First-principles data

KNpIrH6 (#129) by DFT (r2SCAN) => calculated density 7.01 g/cm³, energy above the convex hull of competing phases 21 meV atom⁻¹, E_coh per atom 3.42 eV/atom, density of states at the Fermi level 0.21 per eV per atom
α-CeAl3 by DFT (PBE) => calculated density 4.44 g/cm³, energy above the convex hull of competing phases -29 meV atom⁻¹, E_coh per atom 4.08 eV/atom, density of states at the Fermi level 1.23 per eV per atom [experimental value: density = 4.297 g/cm³ (X-ray density)]